| Formula | Symmetry | Case | Theory | Computed band gap [eV] |
|---|---|---|---|---|
| In4TeSe2S | P3m1 | P3m1 order with 25% unlike pairs | PBE0 | 1.57 |